Calculated properties

monoclinic HfO2 [P21/c], C on O's site next to La on Hf's site, charge -2, spin 1/2, on the O site with 4 Hf at a mean 2.20 Å, about C1 symmetry, nucleus: Hf with 6 O at 2.05 to 2.34 Å and 1 C at 2.15 Å, 2.15 Å from the atom with the most spin | HSE06 (remark: the isotropic part lacks core polarization) | smallest-magnitude principal value of the ¹⁷⁷Hf hyperfine tensor -12.9 MHz | intermediate-magnitude principal value of the ¹⁷⁷Hf hyperfine tensor -18.0 MHz | principal component of A(¹⁷⁷Hf) with the largest absolute value -19.4 MHz